[rigid-ion Morse (force field)] Mg2SiO4 in No. 164: wavenumber of the lowest-lying optical phonon at the Brillouin zone centre (negative if imaginary) = 110.6 1/cm
[PBEsol] ZrTiS2Se2, free-standing 2D crystal, uniaxial ε = +1% along the shortest lattice translation: calculated bandgap = 0.00 eV
[r²SCAN+SOC] Mo3CrN4 in No. 187, +1.6% (0001) biaxial strain, out-of-plane dimension fixed: electronic density of states near the Fermi level (within about 0.2 eV) = 0.535 states/eV per atom, strain energy Es = 12.06 meV per atom, mean in-plane stress σ∥ (positive = tensile) = 12.15 GPa
[revPBE] CdHgZnTe3 in No. 44: volume per atom = 35.5 Å³/atom